{"formula": "Sr3As2", "sg": "Immm", "case": "(100) surface, 13.7 Å film", "xc": "r²SCAN", "mean nearest-neighbor separation [Å]": 3.011, "vertical distance between the film's topmost and bottommost nuclei [Å]": 11.62, "min. internuclear distance [Å]": 2.870}
{"formula": "ferberite (ferrous tungstate)", "sg": "P2/c", "case": "(001) facet, 7.4 Å slab", "xc": "r²SCAN", "mean nearest-neighbor separation [Å]": 1.826, "vertical distance between the film's topmost and bottommost nuclei [Å]": 7.591, "min. internuclear distance [Å]": 1.715}